First-principles data

half-Heusler ScRhTe / r²SCAN / a: 6.282 angstrom / ρ: 7.380 g cm⁻³ / mean distance to the closest neighbouring atom: 2.720 angstrom
In₂B₃As₂Sb₃ [Imm2, #44] / r²SCAN / a: 3.853 angstrom / lattice constant b: 3.908 angstrom / lattice constant c: 29.24 angstrom / ρ: 5.861 g cm⁻³ / mean distance to the closest neighbouring atom: 2.352 angstrom